When Ge1 Hf2 Sb1 (space group R3m) is calculated with HISS, the DOS within ~0.4 eV of EF is 0.391 states/eV per atom.

We ran optPBE-vdW on Bi1 Cs1 N1 (space group C2/m) and found that its DOS within ~0.4 eV of EF is 0.613 states/eV per atom.

When a Fe substitutional on Al in gamma-titanium aluminide (space group P4/mmm) (1 in 16) is calculated with GGA-PBEsol, the DOS within ~0.4 eV of EF is 0.873 states/eV per atom.

We ran HSE12+SOC on In5 Lu3 (space group Cmmm) and found that its DOS within ~0.4 eV of EF is 0.409 states/eV per atom.

We ran GGA-PBEsol on a vanadium substitutional on Nb in Nb1 Pd1 Si1 (space group Pnma) (12.5% V) and found that its DOS within ~0.4 eV of EF is 0.604 states/eV per atom.

When an Ag substitutional on Cu in Au1 Cu1 (space group P-3m1) (1 in 18) is calculated with LDA, the DOS within ~0.4 eV of EF is 0.304 states/eV per atom.

When a neutral Hf vacancy (4-fold site) in HfSnS3Te (space group Cm) (24-atom cell) is calculated with HISS, the DOS within ~0.4 eV of EF is 0.016 states/eV per atom.

When a Si substitutional on As (site 1 of 3) in As4 Co3 La2 Rh1 (space group C222) (1 in 12) is calculated with GGA-PBEsol, the DOS within ~0.4 eV of EF is 0.628 states/eV per atom, the degree of spin polarisation around EF is 5.22 %, the total spin magnetic moment of the cell is 2.29 Bohr magnetons and the largest atomic spin magnetic moment is 0.693 Bohr magnetons.

We ran TM on a Ga substitutional on Rh in Rh1 Ti2 (space group I4/mmm) (1 in 9) and found that its DOS within ~0.4 eV of EF is 0.647 states/eV per atom.

We ran HSE on Al2 Hf1 Ir1 (space group Cmcm) and found that its DOS within ~0.4 eV of EF is 0.338 states/eV per atom.

When the neutral Sr vacancy in Ga1 Ir1 Sr1 Zn1 (space group R3m) (32-atom cell) is calculated with r²SCAN+rVV10, the DOS within ~0.4 eV of EF is 0.451 states/eV per atom.

When Lu substituting for Ti (8-fold site) in Ti5Sn3 (space group P63/mcm) (1 in 20) is calculated with GGA-PBEsol, the DOS within ~0.4 eV of EF is 0.940 states/eV per atom.